| Crystal | Case | Method | Remark | Energy change from the stoichiometric interface (relative to O2 at 0 K, uncorrected) [eV per O added] |
|---|---|---|---|---|
| a shorted capacitor of wurtzite Al0.67Sc0.33N (0001) between Ti-ended TiN(111) electrodes | 8 cation planes thick, ordered alloy with zigzag chains of the rarer cation, rock-salt TiN strained to fit the film, single domain, with 1/3 O added for each outermost cation at its top interface, polarized away from the top interface | spin-polarized r2SCAN+rVV10 on geometries relaxed without spin | not checked against measurements; the electrode is strained by up to 5.6%; an interface reacted; includes any change in the interface's reconstruction | -4.51 |
| MFM capacitor at V = 0 (film: Pca21 HfO₂ (111), both electrodes: Ru (0001)) | 6 cation planes thick, hcp Ru strained to fit the film, abrupt single-domain model, polarization counted from cubic fluorite, with 1 O added for each outermost cation at its top interface, polarized toward the top interface | LDA on r2SCAN+rVV10 geometries | not checked against measurements; includes any change in the interface's reconstruction | -2.96 |
| shorted Hf₀.₅Zr₀.₅O₂-based FeCAP (Pca21 phase, (111) orientation) with Pt(111) electrodes | 6 cation planes thick, ordered alloy, fcc Pt strained to fit the film, abrupt single-domain model, polarization counted from cubic fluorite, with 1 O added for each outermost cation at its top interface, polarized toward the top interface | PBEsol with a finer k-mesh on r2SCAN+rVV10 geometries | not checked against measurements; an electrode reconstructed; an energy is sensitive to the k-mesh; an electrode reconstructed in the reference capacitor; includes any change in the interface's reconstruction | -0.87 |